Within PBEsol, tetragonal Ca2Rh (I4/mcm) is found to have a resistivity times mean free path, ρλ (in the basal plane) of 16.91 10⁻¹⁶ Ω m², a resistivity times mean free path, ρλ (along c) of 12.44 10⁻¹⁶ Ω m², a Poisson's ratio (Hill average) of 0.299, a longitudinal speed of sound in a polycrystal of 4.371 km/s, a transverse speed of sound in a polycrystal of 2.342 km/s and an elastic Debye temperature of 267.3 K.
Within PBEsol, hexagonal LaGaGe (P6/mmm) is found to have a resistivity times mean free path, ρλ (in the basal plane) of 25.42 10⁻¹⁶ Ω m², a resistivity times mean free path, ρλ (along c) of 33.44 10⁻¹⁶ Ω m², a Poisson's ratio (Hill average) of 0.221, a longitudinal speed of sound in a polycrystal of 4.530 km/s, a transverse speed of sound in a polycrystal of 2.710 km/s and an elastic Debye temperature of 314.9 K.
Within r²SCAN, Pt2CuAl (P4/mmm) is found to have a resistivity times mean free path, ρλ (in the basal plane) of 24.47 10⁻¹⁶ Ω m² and a resistivity times mean free path, ρλ (along c) of 15.81 10⁻¹⁶ Ω m².
tetragonal ZnLi3 (I4/mmm) was studied in PBEsol, where its resistivity times mean free path, ρλ (in the basal plane) equals 9.068 10⁻¹⁶ Ω m² and its resistivity times mean free path, ρλ (along c) equals 9.402 10⁻¹⁶ Ω m².
NiAs-type AuSn was studied in r²SCAN, where its resistivity times mean free path, ρλ (in the basal plane) equals 10.53 10⁻¹⁶ Ω m² and its resistivity times mean free path, ρλ (along c) equals 12.09 10⁻¹⁶ Ω m².
MgCu2In (P4/mmm) was studied in r²SCAN, where its resistivity times mean free path, ρλ (in the basal plane) equals 10.95 10⁻¹⁶ Ω m² and its resistivity times mean free path, ρλ (along c) equals 8.865 10⁻¹⁶ Ω m².
tetragonal WRu2Ge (P4/mmm) was studied in r²SCAN, where its resistivity times mean free path, ρλ (in the basal plane) equals 6.765 10⁻¹⁶ Ω m² and its resistivity times mean free path, ρλ (along c) equals 12.57 10⁻¹⁶ Ω m².
Within r²SCAN, Ta3Ru (P4/mmm) is found to have a resistivity times mean free path, ρλ (in the basal plane) of 11.02 10⁻¹⁶ Ω m² and a resistivity times mean free path, ρλ (along c) of 20.26 10⁻¹⁶ Ω m².